Computed values

Formula, Space group, Method, Remark, Energy of formation [eV per atom]
Ca₂In₂Bi₃, C2/m, optB88-vdW, doubtful: it includes the strain energy of another functional's geometry, -0.43